DFT results

Q: What does r²SCAN give for As at an interstitial site (As_i) in Zn7MgSe8 (space group F-43m) (alloy with an ordered atomic arrangement)?
A: The Bader charge of the As atom (defect charge +1) is 0.13 e, the Bader charge of the As atom (defect charge 0) is -0.28 e and the Bader charge of the As atom (defect charge -1) is -0.47 e.